Computed values

Formula	Space group	Case	Method	Remark	Result
IrSnSe4	C2/m	Cl substituting for Se (next to 1 Ir and 2 Sn), 1 in 24	optB88-vdW	doubtful: it includes the strain energy of another functional's geometry	substitution energy -1.39 eV
cubic hafnium(IV) nitride	I-43d	lutetium dopant on a hafnium site, sublattice concentration 1/24	HSE	doubtful: it includes the strain energy of another functional's geometry	substitution energy 2.10 eV
Hf6IrSb2	P31m	indium dopant on an antimony site, sublattice concentration 1/6	HSE12s	-	mean density of states in a window of roughly ±0.4 eV centred on EF 0.540 states/eV per atom
Cu2SiTe3(010) slab	Fdd2	12.5 Å thick film	r²SCAN	doubtful: it includes the strain energy of another functional's geometry	surface energy γ 0.42 J m⁻²